Calculated properties

Within BLYP, the point defect Mn<sub>Cu</sub> in CuI<sub>2</sub>O<sub>6</sub> (space group #4) (1 in 4) (remark: doubtful: the moment doesn't fit the electron count, so bands are partly filled on this k-mesh) is found to have a net spin magnetic moment per cell of 5.538 μB and a largest atomic spin magnetic moment of 4.230 μB.

Within r²SCAN, the point defect Ge<sub>Nb</sub> in potassium niobate (space group #99) (1 in 8) is found to have a net spin magnetic moment per cell of 1 μB and a largest atomic spin magnetic moment of 0.162 μB.

The point defect In<sub>V</sub> in BaVF<sub>6</sub> (space group #166) (25% In) was studied in r2SCAN+D3(BJ)-ATM, where its net spin magnetic moment per cell equals 2 μB and its largest atomic spin magnetic moment equals 0.596 μB.

Within PBEsol, the point defect Sn<sub>Sb</sub> in RbKNaSb (space group #216) (1 in 8) is found to have a net spin magnetic moment per cell of 1 μB and a largest atomic spin magnetic moment of 0.406 μB.

The point defect Zn<sub>Al</sub> in Mg<sub>2</sub>Al<sub>2</sub>Se<sub>5</sub> (space group #164) (1 in 8) was studied in PBEsol+D3 (remark: doubtful: the moment doesn't fit the electron count, so bands are partly filled on this k-mesh), where its net spin magnetic moment per cell equals 0.557 μB and its largest atomic spin magnetic moment equals 0.066 μB.

Within r²SCAN, the point defect Bi<sub>Te</sub> (next to 4 Cd) in Cd<sub>4</sub>HgZnTe<sub>6</sub> (space group #146) (1 in 12) (remark: doubtful: the moment doesn't fit the electron count, so bands are partly filled on this k-mesh) is found to have a net spin magnetic moment per cell of 0.556 μB and a largest atomic spin magnetic moment of 0.139 μB.

Within r²SCAN, As substituting for Se in Zn3SSe2 (space group I-4m2) (1 in 10) is found to have a net spin magnetic moment per cell of 1 μB and a largest atomic spin magnetic moment of 0.258 μB.

The point defect Te<sub>In</sub> (site 1 of 2) in monoclinic indium vanadate (space group #12) (25% Te) was studied in PBEsol, where its net spin magnetic moment per cell equals 1 μB and its largest atomic spin magnetic moment equals 0.168 μB.

Within r²SCAN, the point defect Sn<sub>Ta</sub> in rhombohedral double perovskite Ba<sub>2</sub>BiTaO<sub>6</sub> (1 in 4) (remark: doubtful) is found to have a net spin magnetic moment per cell of 1 μB.

The point defect V<sub>K</sub><sup>0</sup> in KBaSb (space group #157) (27-atom cell) was studied in r²SCAN (remark: doubtful: the moment doesn't fit the electron count, so bands are partly filled on this k-mesh), where its net spin magnetic moment per cell equals 0.739 μB and its largest atomic spin magnetic moment equals 0.263 μB.

Within SOGGA11, Br substituting for O in NiAs-type BaO (space group P63/mmc) (6.25% Br) (remark: doubtful) is found to have a net spin magnetic moment per cell of 0.259 μB and a largest atomic spin magnetic moment of 0.005 μB.

Within PBEsol, As substituting for S in Zn5SSe3Te (space group R3m) (1 in 4) (remark: doubtful: the moment doesn't fit the electron count, so bands are partly filled on this k-mesh) is found to have a net spin magnetic moment per cell of 0.554 μB and a largest atomic spin magnetic moment of 0.060 μB.

Within r2SCAN+D3(BJ), the point defect N<sub>O</sub> (site 1 of 3) in cadmium oxide (space group #160) (1 in 12) is found to have a net spin magnetic moment per cell of 1.031 μB and a largest atomic spin magnetic moment of 0.610 μB.

Within r2SCAN+D3(BJ)-ATM, the point defect Sb<sub>Se</sub> in a sheet of Sn<sub>2</sub>S<sub>3</sub>Se (1 in 6) is found to have a net spin magnetic moment per cell of 1 μB and a largest atomic spin magnetic moment of 0.346 μB.

The point defect V<sub>P</sub><sup>0</sup> in Al<sub>4</sub>PAs<sub>3</sub> (space group #6) (32-atom cell) was studied in r²SCAN, where its net spin magnetic moment per cell equals 0.999 μB and its largest atomic spin magnetic moment equals 0.091 μB.

Within N12, the point defect V<sub>P</sub><sup>0</sup> (site 1 of 4) in InAl<sub>6</sub>P<sub>4</sub>As<sub>3</sub> (space group #160) (42-atom cell) (remark: doubtful) is found to have a net spin magnetic moment per cell of 0.377 μB and a largest atomic spin magnetic moment of 0.018 μB.

The point defect Mg<sub>Al</sub> (site 3 of 3) in InGa<sub>4</sub>Al<sub>3</sub>N<sub>8</sub> (space group #8) (1 in 9) was studied in HSE06 (remark: doubtful), where its net spin magnetic moment per cell equals 0.252 μB and its largest atomic spin magnetic moment equals 0.077 μB.

Within r²SCAN, the point defect V<sub>Zn</sub><sup>0</sup> in BeZnS<sub>2</sub> (space group #33) (32-atom cell) (remark: doubtful: the moment doesn't fit the electron count, so bands are partly filled on this k-mesh) is found to have a net spin magnetic moment per cell of 1.889 μB and a largest atomic spin magnetic moment of 0.224 μB.

The point defect Ti<sub>Sc</sub> in a sheet of scandium thiophosphate (1 in 6) was studied in r2SCAN+rVV10, where its net spin magnetic moment per cell equals 1 μB and its largest atomic spin magnetic moment equals 0.825 μB.

The point defect Zn<sub>Ca</sub> in CaCrF<sub>6</sub> (space group #148) (1 in 4) was studied in r²SCAN, where its net spin magnetic moment per cell equals 8 μB and its largest atomic spin magnetic moment equals 1.721 μB.

Within PBEsol, the point defect Ir<sub>Sr</sub> in tetragonal perovskite strontium hafnate (1 in 6) is found to have a net spin magnetic moment per cell of 3 μB.

The point defect Sb<sub>Se</sub> (site 4 of 4) in Zr<sub>3</sub>S<sub>2</sub>Se<sub>4</sub> (space group #156) (1 in 16) was studied in LDA (remark: doubtful: the moment doesn't fit the electron count, so bands are partly filled on this k-mesh), where its net spin magnetic moment per cell equals 0.548 μB and its largest atomic spin magnetic moment equals 0.101 μB.

Within mTASK, the point defect Ge<sub>Te</sub> in wurtzite magnesium telluride (1 in 18) is found to have a net spin magnetic moment per cell of 1.978 μB and a largest atomic spin magnetic moment of 0.669 μB.

Within TASK, a neutral Sb vacancy in Sr2SbBr (space group R-3m) (28-atom cell) (remark: doubtful) is found to have a net spin magnetic moment per cell of 1.001 μB.